We ran BEEF-vdW on rev-vdW-DF2 geometries on an ordered monolayer of the alkene C20H40 (Ge-H* + R-CH=CH2 → Ge-CH2CH2R*, R = octadecyl) on hydrogen-terminated germanium (111) surface with a single hydrogen atom on every outermost germanium atom (grafting density 3.61 molecules/nm², 1 per simulation cell) (remark: this kind of calculation missed its lab check; such changes were mostly too negative) and found that its WF shift vs. uncoated substrate (flat-band vacuum-level step) is -0.71 eV.
When an ordered monolayer of the carboxylic acid C5H10O2 (R-COOH → RCOO* + H*, R = butyl, H* on a surface anion) on bare β-Ga2O3(010) (4.37 molecules per nm², 3 per cell) is calculated with r2SCAN+rVV10 on rev-vdW-DF2 geometries (remark: this kind of calculation missed its lab check; such changes were mostly too negative), the WF shift vs. uncoated substrate (flat-band vacuum-level step) is -1.65 eV.